Simulation summary

compound; symmetry; theory; result
tetragonal Sr2Ac2Fe4O11; P4/mmm, no. 123; DFT (r2SCAN); volume 12.8 Å³/atom
monoclinic FeVF8; P21, no. 4; r2SCAN+rVV10; calculated bandgap 2.28 eV
Cs4Au3F13; C2; DFT (r2SCAN); "calculated density 5.49 g/cm^3; signed distance to the hull of all other phases (positive above) 22 meV atom⁻¹; cohesive energy 3.25 eV/atom"
orthorhombic GeC4F4; P21212, no. 18; r2SCAN+rVV10; total magnetic moment per atom 0.00 μB/atom